At the DFT-HSE06 level, Br on C's site in 4H-SiC in P63mc (4H polytype, hexagonal (h) C site, charge +3) (remark: from a small supercell, whose images affect the defect strongly) shows a distance from Br to Si (the 3 nearest Si) of 2.30 Å, a stretching force constant between Br and Si (the 3 nearest Si) of 6.6 eV/Å², a distance from Br to Si (the 4th nearest Si) of 2.33 Å and a stretching force constant between Br and Si (the 4th nearest Si) of 5.7 eV/Å². According to DFT-PBEsol, Br on Si's site in diamond cubic Si in Fd-3m (charge +1) (remark: rough, as its electronic state depends on the k-points) has a distance from Br to Si (the 4 nearest Si) of 2.70 Å and a stretching force constant between Br and Si (the 4 nearest Si) of 0.3 eV/Å².